DFT results

TaSc2C2 [#164] by r2SCAN (remark: metallic, and in good metals electrons carry most of the heat) => average sound velocity v_m 3.87 km/s, longitudinal sound velocity along the fastest direction 7.27 km/s, speed of the slowest acoustic mode in its slowest direction 2.65 km/s, characteristic acoustic impedance of the polycrystalline material 41.7 MRayl, κ_min (Cahill, 300 K) 1.07 W m⁻¹ K⁻¹